According to DFT (PBEsol), mercury zinc telluride (Hg₃Zn₂Te₅) [#119] has a V/N of 32 Å³/atom.